Computed values

Q: What does DFT (r2SCAN) give for LaAuSb2 in P4/nmm?
A: The heat of formation is -0.87 eV per atom.